DFT results

VW2SiGe5 (Cm)
functional: MACE-MPA-0 (machine-learned potential)
bulk elastic modulus: 161 GPa

In2SbAs (P-4m2)
functional: PET-OMat-S (machine-learned potential)
bulk elastic modulus: 44 GPa

AlGaCl6 (C2)
functional: PBE+D3(BJ)
bulk elastic modulus: 21 GPa

Sc3In2N5 (C2/m)
functional: PET-MAD-S 1.6 (machine-learned potential)
bulk elastic modulus: 191 GPa

Mg2CdO3 (P21/m)
functional: PBEsol
bulk elastic modulus: 150 GPa

InScTe3 (Cm)
functional: SevenNet-l3i5+D3(BJ) (machine-learned potential)
bulk elastic modulus: 34 GPa

Hg5STe4 (Imm2)
functional: PET-OMAD-S (machine-learned potential)
bulk elastic modulus: 42 GPa

Ga3AlN2P2 (Cmm2)
functional: PET-OMat-S (machine-learned potential)
bulk elastic modulus: 107 GPa